Calculated properties

DFT-r2SCAN predicts that tetragonal YTaFe2 intermetallic (P4/mmm) has an imaginary part of the interband dielectric function at 3 eV of 15 and an imaginary part of the interband dielectric function at 5 eV of 10. DFT-r2SCAN predicts that YMg2ZrAu4 (P4/mmm) has an imaginary part of the interband dielectric function at 3 eV of 9.7 and an imaginary part of the interband dielectric function at 5 eV of 6.8. DFT-r2SCAN predicts that orthorhombic ordered LaIn0.5Al1.5 (Fmmm) has an imaginary part of the interband dielectric function at 3 eV of 13 and an imaginary part of the interband dielectric function at 5 eV of 9.8. DFT-r2SCAN predicts that monoclinic Sr2Cu2Ga intermetallic (C2/c) has an imaginary part of the interband dielectric function at 3 eV of 5.1 and an imaginary part of the interband dielectric function at 5 eV of 4.6. DFT-r2SCAN predicts that tetragonal barium bismuth hafnium oxide (Ba2BiHfO6) (I4/m) has an imaginary part of the interband dielectric function at 3 eV of 0.52 and an imaginary part of the interband dielectric function at 5 eV of 1.2. DFT-r2SCAN predicts that tetragonal Ti2VGa intermetallic (P4/mmm) has an imaginary part of the interband dielectric function at 0.5 eV of 45, an imaginary part of the interband dielectric function at 0.75 eV of 38, an imaginary part of the interband dielectric function at 1 eV of 28, an imaginary part of the interband dielectric function at 1.25 eV of 24, an imaginary part of the interband dielectric function at 1.5 eV of 22 and an imaginary part of the interband dielectric function at 2 eV of 23. DFT-r2SCAN gives tetragonal Ca2Ag3ZnAl4 intermetallic (P-4m2) an imaginary part of the interband dielectric function at 3 eV of 7.6 and an imaginary part of the interband dielectric function at 5 eV of 4.4. DFT-r2SCAN predicts that La2Cu3Zn2 (Cmcm) has an imaginary part of the interband dielectric function at 3 eV of 10 and an imaginary part of the interband dielectric function at 5 eV of 6.5. DFT-r2SCAN gives tetragonal LaRuBN (P4/nmm) an imaginary part of the interband dielectric function at 3 eV of 12 and an imaginary part of the interband dielectric function at 5 eV of 6.0. DFT-r2SCAN predicts that tetragonal Sc5Mg2Ni2Pd intermetallic (P4/mbm) has an imaginary part of the interband dielectric function at 3 eV of 9.7 and an imaginary part of the interband dielectric function at 5 eV of 7.2. r2SCAN+rVV10 predicts that Sr4AlBi4 (P42/nmc) has an imaginary part of the interband dielectric function at 3 eV of 11 and an imaginary part of the interband dielectric function at 5 eV of 8.3. DFT-r2SCAN gives trigonal ordered Ba0.5Ca0.5CuSi (P-3m1) an imaginary part of the interband dielectric function at 3 eV of 3.6 and an imaginary part of the interband dielectric function at 5 eV of 6.1.